First-principles data

crystal, case, theory, remark, result
gaseous TaEtCl4, name: tetrachloro(ethyl)tantalum, PBE0-D3(BJ)//ωB97X-D3(BJ), not checked against measurements, vertical ionisation energy (VIE) 10.03 eV; adiabatic ionization potential 8.57 eV; EA (vertical) 1.83 eV; adiabatic electron affinity (AEA) 2.06 eV; anion vertical electron detachment energy (VEDE) 2.36 eV
gaseous BCpCl2, name: dichloro(cyclopentadienyl)borane, PBE0-D3(BJ)//ωB97X-D3(BJ), not checked against measurements, vertical ionisation energy (VIE) 8.58 eV; adiabatic ionization potential 8.27 eV; adiabatic electron affinity (AEA) 0.98 eV; anion vertical electron detachment energy (VEDE) 1.64 eV
gaseous Cd(OH)2, name: dihydroxocadmium, ωB97M-V//ωB97X-D3(BJ), not checked against measurements, vertical ionisation energy (VIE) 10.75 eV; adiabatic ionization potential 10.35 eV; EA (vertical) 0.04 eV; adiabatic electron affinity (AEA) 0.66 eV; anion vertical electron detachment energy (VEDE) 1.53 eV
gaseous WO2I2, name: diiododioxotungsten, r²SCAN-D4//ωB97X-D3(BJ), not checked against measurements, vertical ionisation energy (VIE) 9.84 eV; adiabatic ionization potential 10.03 eV; adiabatic electron affinity (AEA) 2.30 eV
gaseous Ga(NHMe), name: (methylamido)gallium, r²SCAN-D4//ωB97X-D3(BJ), this method's mean absolute error is over its lab check's limit, vertical ionisation energy (VIE) 8.38 eV
gaseous Ge(SiH3), name: (silyl)germanium, CCSD(T)//ωB97X-D3(BJ), not checked against measurements, vertical ionisation energy (VIE) 7.65 eV; adiabatic ionization potential 7.52 eV; EA (vertical) 1.54 eV; adiabatic electron affinity (AEA) 1.66 eV; anion vertical electron detachment energy (VEDE) 1.74 eV
gaseous SnMe(SiH3), name: methyl(silyl)tin, PBE0-D3(BJ)//ωB97X-D3(BJ), not checked against measurements, vertical ionisation energy (VIE) 7.91 eV; adiabatic ionization energy (AIE) including structural rearrangement of the cation 7.08 eV; EA (vertical) 1.28 eV; adiabatic electron affinity (AEA) 1.40 eV; anion vertical electron detachment energy (VEDE) 1.45 eV
gaseous CuCp(PF3), name: (cyclopentadienyl)(trifluorophosphine)copper, ωB97M-V//ωB97X-D3(BJ), not checked against measurements, vertical ionisation energy (VIE) 8.13 eV; adiabatic ionization potential 7.81 eV; adiabatic electron affinity (AEA) 0.24 eV; anion vertical electron detachment energy (VEDE) 2.99 eV
gaseous TiI, name: titanium monoiodide, ωB97M-V//ωB97X-D3(BJ), -, vertical ionisation energy (VIE) 6.87 eV
gaseous Mg(SH), name: (sulfanyl)magnesium, ωB97M-V//ωB97X-D3(BJ), not checked against measurements, vertical ionisation energy (VIE) 7.21 eV; adiabatic ionization potential 7.19 eV; EA (vertical) 1.34 eV; adiabatic electron affinity (AEA) 1.47 eV; anion vertical electron detachment energy (VEDE) 1.51 eV
gaseous CF2I2, name: difluorodiiodomethane, ωB97M-V//ωB97X-D3(BJ), -, vertical ionisation energy (VIE) 9.70 eV
gaseous SF3Br, name: bromotrifluorosulfur, r²SCAN-D4//ωB97X-D3(BJ), not checked against measurements, vertical ionisation energy (VIE) 11.34 eV; EA (vertical) 1.03 eV; adiabatic electron affinity (AEA) 2.61 eV; anion vertical electron detachment energy (VEDE) 3.52 eV
gaseous SnClBr, name: bromochlorotin, CCSD(T)//ωB97X-D3(BJ), not checked against measurements, vertical ionisation energy (VIE) 9.96 eV; adiabatic ionization potential 9.75 eV; EA (vertical) 1.43 eV; adiabatic electron affinity (AEA) 1.66 eV; anion vertical electron detachment energy (VEDE) 1.79 eV
gaseous Te(iPr)Cl, name: chloro(isopropyl)tellurium, r²SCAN-D4//ωB97X-D3(BJ), not checked against measurements, vertical ionisation energy (VIE) 7.99 eV; adiabatic ionization potential 7.93 eV; EA (vertical) 0.48 eV; adiabatic electron affinity (AEA) 1.61 eV; anion vertical electron detachment energy (VEDE) 2.54 eV
gaseous Ta(allyl)Cl4, name: (allyl)tetrachlorotantalum, ωB97M-V//ωB97X-D3(BJ), not checked against measurements, vertical ionisation energy (VIE) 9.42 eV; adiabatic ionization energy (AIE) including structural rearrangement of the cation 8.41 eV; EA (vertical) 2.18 eV; adiabatic electron affinity (AEA) 2.58 eV; anion vertical electron detachment energy (VEDE) 2.94 eV
gaseous Ti(OtBu)3, name: tris(tert-butoxo)titanium, ωB97M-V//ωB97X-D3(BJ), not checked against measurements, vertical ionisation energy (VIE) 6.71 eV; adiabatic ionization potential 6.35 eV; EA (vertical) 0.03 eV; adiabatic electron affinity (AEA) 0.21 eV; anion vertical electron detachment energy (VEDE) 0.31 eV